Simulation summary

[r2SCAN] AlNb2WC2 (P3m1, No. 156): density of states N(E) averaged over approximately E_F ± 0.4 eV = 0.404 states/eV per atom
[optB88-vdW] Cd3Mg2S3Se2 (R3m, No. 160), -1.5% biaxial strain in the (0001) plane: elastic strain energy = 3.337 meV per atom, mean in-plane stress (negative in compression) = -1.351 GPa
[mBEEF] LaMg (P4/nmm, No. 129) (remark: doubtful): ⟨v_F⟩ = 4.037 10⁵ m/s
[r2SCAN] HfSi5C6 (R3, No. 146) (remark: without LO-TO splitting): highest phonon wavenumber at q = 0 (without LO–TO splitting) = 890 cm⁻¹
[PET-OMat-S (machine-learned potential)] W3Ta3N4 (P4mm, No. 99): atomic volume = 11.9 Å³ per atom
[LDA] Cu2RhBa (R3m, No. 160): density of states N(E) averaged over approximately E_F ± 0.2 eV = 0.498 states/eV per atom, ⟨v_F⟩ = 5.021 10⁵ m/s
[HSE06] PbTi3B (Pm-3m, No. 221): density of states N(E) averaged over approximately E_F ± 0.2 eV = 0.535 states/eV per atom, G_Hill = 86.48 GPa, Young's modulus E in the Hill approximation = 215.0 GPa, elastic constant C11 = 296.8 GPa, elastic constant C12 = 61.04 GPa, elastic constant C44 = 70.15 GPa
[OFR2] Cd2Au4YLa5 (I4mm, No. 107), on the lattice of La5YAu4Zn2: calculated band gap E_g = 0.00 eV
[PET-MAD-S 1.6 (machine-learned potential)] Li8SF6 (R-3, No. 148): atomic volume = 10.5 Å³ per atom
[SevenNet-l3i5 (machine-learned potential)] YNi2Ga4 (I4/mmm): G_Hill = 21.62 GPa, Young's modulus E in the Hill approximation = 60.32 GPa, elastic constant C11 = 132.3 GPa, elastic constant C12 = 103.2 GPa, elastic constant C13 = 58.82 GPa, elastic constant C33 = 155.9 GPa
[HSE06] beryllium antimonide (P-3m1, No. 164): calculated band gap E_g = 0.00 eV
[r2SCAN] Cd4SSe3 (R3m, No. 160), -2% biaxial strain in the (0001) plane: calculated band gap E_g = 1.02 eV